{"formula": "gas-phase SnF2I fragmenting into SnFI and atomic fluorine", "xc": "B2GP-PLYP-D3(BJ)//ωB97X-D3(BJ)", "remark": "not checked against measurements", "BDE at 0 K [eV]": 2.87}
{"formula": "gas-phase CFClBr2 fragmenting into CFClBr and atomic bromine", "xc": "B2GP-PLYP-D3(BJ)//ωB97X-D3(BJ)", "remark": "not checked against measurements", "BDE at 0 K [eV]": 2.44}
{"formula": "vapor-phase C2HF splitting into neutral CF and CH fragments", "case": "parent molecule: fluoroacetylene", "xc": "r2SCAN-D4//ωB97X-D3(BJ)", "remark": "not checked against measurements", "BDE at 0 K [eV]": 7.58}
{"formula": "the gas-phase dissociation OsF2 → OsF + F", "xc": "B2GP-PLYP-D3(BJ)//ωB97X-D3(BJ)", "remark": "not checked against measurements; includes a large, rough spin-orbit shift", "BDE at 0 K [eV]": 5.17}